DFT results

| crystal | system | functional | remark | mean length of the stretching bonds [Å] |
|---|---|---|---|---|
| a-SiO2 terminated by OH at an areal density of 4.1 nm⁻² | band of the Si-O stretch of OH bonded to Si (mixed with the Si-O stretch of O bonded to Hf and Si; one mode per cell) at the reacting site before the step (O)2Hf(NEtMe)2* + H2O → (O)2Hf(NEtMe)(OH)* + HNEtMe (earlier: Hf(NEtMe)4 binds at O-H and loses NEtMe as HNEtMe, then the grafted group loses NEtMe as HNEtMe to another O-H), supercell cross-section 1.5 nm² | rev-vdW-DF2 | one small patch, and a learned potential made the glass | 1.615 |